Formula	Functional	Remark	Allen–Feldman thermal conductivity κAF at 300 K [W/mK]	Thermal diffusivity coefficient at 300 K [mm²/s]
a-SbTeSe (atomic ratio Sb:Te:Se = 5:23:72)	r²SCAN+rVV10	a learned potential made the glass; this method failed its lab check; its conductivities tend to be low	0.139	0.110